Computed values

[GGA-PBEsol] HfCu4Te4 (I-42m, No. 121) (remark: without LO-TO splitting): maximum zone-center phonon frequency (no LO-TO splitting) = 217 cm-1